Simulation summary

MgLa3Y2(101) surface (P4/mmm), 10.6-Å-thick slab | BLYP (remark: doubtful: it includes the strain energy of another functional's geometry) | specific surface energy: 0.7 J/m²